Calculated properties

IGZO [R3m], La-on-Ga substitution ($\mathrm{La_{Ga}}$), ordered approximant, zero net defect charge by PBEsol (remark: its small supercell probably lowers the symmetry) => interatomic separation r(La-O) for the 3 O atoms closest to La 2.22 Å, stretching force constant between lanthanum and each of its 3 nearest oxygen atoms 9.8 eV/Å², La–O distance (4th to 5th nearest O atoms) 2.29 Å, La–O stretching force constant for the 4th to 5th nearest O atoms 6.1 eV/Å²
rutile-structured TiO$_2$ with Ti-site co-substitution of 1 Sc and 1 Sb per 8-f.u. supercell, lowest arrangement found, stress-free, space group C2/m, the ideal rutile cell's axes a ≤ b, single domain at 0 K and fixed strain by LDA (remark: the same calculation in r2SCAN+rVV10 missed its lab check; undoped rutile TiO2 comes out much too soft) => isotropic average of the static dielectric tensor 104, static ε$_r$ (E ∥ a) 74.5, static ε$_r$ along b 74.5, static dielectric tensor component ε$_{cc}$ 162
C$_2$H$_2$ on clean anatase TiO$_2$(101), non-dissociative adsorption, θ = 0.86 nm⁻² by r2SCAN+rVV10 => vacuum level shift upon adsorption -0.26 eV
dissociation of adsorbed SiC into C* and Si* on Mo(321) by RPBE//rev-vdW-DF2 => activation barrier relative to the adsorbed reactant 0.67 eV
HF-induced Si–H bond breaking in the SiGeSn model cluster Si(SiH$_3$)(SnH$_3$)(OH)–H in water, associative pathway, 3 additional explicit waters, etchant concentration 1 mol/L by ωB97M-V/SMD//B3LYP-D4 (remark: this method missed its lab check; the change with temperature is unreliable) => Δ‡G at 80 °C (greatest increase from the reactants or any preceding local minimum) 77.3 kJ mol⁻¹, log10 of the reaction rate per bond in 1/s from the Eyring equation at 80 °C with 1 M etchant 1.4
the gas-phase ion-pair formation e⁻ + SnCl3(O2CH) → SnCl3⁻ + O2CH⁺ (rearranged) + e⁻ by r2SCAN-D4//ωB97X-D3(BJ) (remark: not checked against measurements) => thermochemical threshold E$_{th}$(0 K) 7.11 eV
splitting of a free RhH(CO)$_4$ molecule into neutral Rh(CO)$_4$ and H fragments by PBE0-D3(BJ)//ωB97X-D3(BJ) (remark: not checked against measurements) => D_0 2.72 eV
4H-SiC (P63mc) with Sb on 2.78% of the Si sites (1.3×10²¹ cm⁻³), periodic array of neutral dopants, site beside 4 C (quasi-cubic), at the undoped r2SCAN lattice, site symmetry 3m, no spin-orbit coupling by LAK on r2SCAN geometries (remark: not checked against measurements; another form is close in energy, and other methods may prefer it) => VBM energy of the doped crystal relative to the pristine VBM, after alignment at the host cores -0.048 eV, unfolded spectral weight of the valence band maximum 99 %, Sb-projected weight of the valence-band edge 1.2 %, doping-induced conduction band edge shift (aligned at the host cores) -0.131 eV, CBM spectral weight 99 %, Sb share of the CB edge 7.9 %
titanium(III) nitride [Fm-3m], cleavage along the (311) plane by r2SCAN (remark: this method missed its lab check; r2SCAN probably overstates the clean faces' magnetism; leaves out plastic flow and lattice trapping) => Griffith fracture toughness K_Ic (min. over crack front orientations) 1.61 MPa m^0.5, Griffith K_Ic for the toughest crack-front direction 1.62 MPa m^0.5
interstitial O at the asymmetric 52.2° grain boundary (3 -4 0)/(2 -11 10) (Σ75) in fcc Cu, site ranked 31 of 96 from the most stable by a learned potential, 1.04 solute atoms per nm² by RPBE (remark: not checked against measurements) => segregation energy relative to the most stable bulk Cu site (negative = bound) -0.69 eV
Ga-doped 4H-SiC (P6₃mc, 0.781% of Si sites substituted, 3.8×10²⁰ cm⁻³), charge-neutral periodic doping, hexagonal site bonded to 4 carbon atoms, cell fixed to the undoped r2SCAN lattice, dopant site symmetry 3m, no spin-orbit interaction by TASK on r2SCAN geometries (remark: not checked against measurements; another form is close in energy, and other methods may prefer it) => energy of the lowest VBM-derived level in the doped crystal relative to the undoped VBM -0.143 eV, VBM spectral weight (lowest split component) 23 %, doping-induced shift of the second-lowest VBM-derived level 0.086 eV, second-lowest-sublevel spectral weight of the split valence band edge E$_v$ 74 %
gas-phase reaction GaCl2(OPh) → GaCl2 + OPh by a collision-limit estimate on r2SCAN-D4//PBE0-D3(BJ) (remark: not checked against measurements) => log10 of the upper limit to the high-pressure-limit rate constant (s⁻¹) at 200 °C -10.1, log10 of the upper limit to the high-pressure-limit rate constant (s⁻¹) at 300 °C -5.0, log10 of the upper limit to the high-pressure-limit rate constant (s⁻¹) at 400 °C -1.4
amorphous Ga$_2$O$_3$, Ga atom (bonded to 4 O; to 5 O without the defect; 2.30 Å from the defect) at an O vacancy (charge +2; the missing O was bonded to 3 Ga; nearest metals Ga at 2.1 Å, Ga at 2.1 Å, Ga at 2.3 Å, Ga at 2.7 Å and Ga at 3.1 Å) by LAK on r2SCAN geometries (remark: such values missed their lab check; a learned potential made the glass) => ⁷¹Ga quadrupolar coupling constant C_Q 15.7 MHz
amorphous Ga-Zn oxide (Ga:Zn = 1:1), Zn atom (with a share of the trapped electrons; neighbours O at 1.99, 2.00 and 2.06 Å; nearest metal Ga at 2.43 Å; 1.84 Å from the defect) at an O vacancy (charge 0; the missing O was bonded to 2 Ga and 1 Zn; nearest metals Ga at 1.4 Å, Zn at 1.8 Å, Ga at 2.1 Å, Ga at 3.3 Å and Zn at 3.3 Å) by r2SCAN (remark: a learned potential made the glass) => increase in s-electron count within the atomic sphere relative to the same atom without the defect 0.08
gaseous IrS⁻, triplet, anion of: iridium monosulfide by ωB97M-V//ωB97X-D3(BJ) => ΔE$_{el}$(triplet → quintet) 0.37 eV
substrate-free HfO$_2$ film with a thickness of 6 cation layers, cut parallel to the (001) plane of the polar Pca21 crystal, bulk polarization along c, both surfaces with 1 H$_2$O adsorbed apiece per 26 Å² cell, surface polarity assigned as cleaved by one-shot HSE06 on r2SCAN+rVV10 orbitals and geometries (remark: not checked against measurements) => total energy of the corresponding bulk phase relative to the bulk m-phase (P21/c) 71.9 meV per cation
amorphous In-Ga-Zn-O (In:Ga:Zn = 5:1:3), In atom (bonded to 6 O; to 5 O without the defect; 2.67 Å from the defect) at interstitial H (charge -1; as a hydroxyl; nearest metals Zn at 2.4 Å, In at 2.6 Å, Zn at 2.6 Å, In at 2.7 Å and Zn at 2.9 Å) by LAK on r2SCAN geometries (remark: such values missed their lab check, which had only other elements; a learned potential made the glass; it may ionize in a larger cell; metals trap two of the electrons, and in HSE06 such forms are almost never as stable as charge +1; includes a lasting rearrangement of the glass; the sign means little, as η is near 1) => C_Q(¹¹⁵In) -213 MHz
single Co atom adsorbed at the B step edge (triangular microfacet) of Rh(111) by PBEsol (remark: the same calculation in r2SCAN+rVV10 missed its lab check on barriers) => upper-terrace diffusion barrier (hopping) 0.232 eV, ledge diffusion barrier, hopping at the foot of the step 0.460 eV, barrier for adatom descent by rolling over the step edge, from the upper-edge site 0.614 eV, ES barrier for descent by hopping, E$_{saddle}$(step) − E$_{saddle}$(terrace) 0.467 eV, downhill exchange barrier at the step, from the upper edge 0.384 eV, E$_{ES}$ (exchange), descent saddle relative to terrace saddle 0.237 eV
gas-phase reaction Al(Me-amd)(CH3)2 → Al(CH3NC(CH3)NCH2)(CH3)2 + H, Me-amd: N,N'-dimethylacetamidinate by a collision-limit estimate on r2SCAN-D4//PBE0-D3(BJ) with Lindemann falloff (remark: not checked against measurements) => upper-limit log10 k (k in s⁻¹) at 300 °C with 100 Pa of N$_2$ as bath gas -14.6
amorphous SiO2 with 1.4 free OH per nm², etch step (*O)3Si(OH) + HF(g) + H2O(g) → (*O)2SiF(OH) + *OH + H2O(g) (HF breaking the Si-O back bond, with H2O as the proton's relay), at the Si that starts bonded to O at 1.62, O at 1.63, O at 1.65 and O at 1.66 Å, whose 1.66 Å bond breaks, 1.45 nm² cell by rev-vdW-DF2//r2SCAN+rVV10 (remark: r2SCAN+rVV10 missed its lab check on barriers; one patch of a glass that a learned potential made; one site of one small amorphous model; other bonds change too; the surface is metastable, as it has a lower form) => overall activation energy (maximum energy rise from any state to any later state, desorption included) 0.66 eV
clean (110) facet of W, reaction SiH3(nBu) → C4H11Si* + H* (by C-H scission; SiH3(nBu) = butylsilane), supercell area of 1.13 nm² by r2SCAN+rVV10 (remark: this method missed its lab check on barriers; a lower path may exist) => activation energy E$_a$ referenced to the adsorbed state 0.79 eV, energy of the transition state with respect to the separated reactants -2.78 eV
gaseous SiFBrI, name: bromofluoroiodosilyl radical by ωB97M-V without VV10//ωB97X-D3(BJ) => dipole moment 0.85 D
CHNH* dissociation into CH* and NH* on the Al/Co-terminated CoAl(110) surface by harmonic transition-state theory on RPBE//rev-vdW-DF2 => base-10 logarithm of the forward reaction rate constant in s⁻¹ at 200 °C 3.4, base-10 logarithm of the forward reaction rate constant in s⁻¹ at 300 °C 5.1, base-10 logarithm of the forward reaction rate constant in s⁻¹ at 400 °C 6.3, lg(k$_{rev}$/s⁻¹) at 300 °C, site-normalised, unit coverages 2.6
an O vacancy near the interface of Si4O5N2 on Si(001), 0.6 Å into the amorphous Si4O5N2 from interface 1, at a site bonded to 2 Si, Fermi level at the VBM of Si, against O2 molecules by HSE06 (remark: one site in one model; not checked against measurements) => E$_{form}$(q = +2) 6.44 eV, E$_{form}$(q = +1) 6.35 eV, E$_{form}$(q = 0) 5.72 eV, E$_{form}$(q = -1) 7.34 eV, E$_{form}$(q = -2) 9.28 eV